We ran r²SCAN on cubic CaMgAgY [F-43m, No. 216] and found that its elastic tensor component C44 is 27.48 GPa, its ν_VRH is 0.300, its isotropic aggregate VP is 4.098 km s⁻¹, its transverse wave speed cT in a polycrystalline solid is 2.188 km s⁻¹ and its Debye temperature from elastic wave velocities is 244.7 K.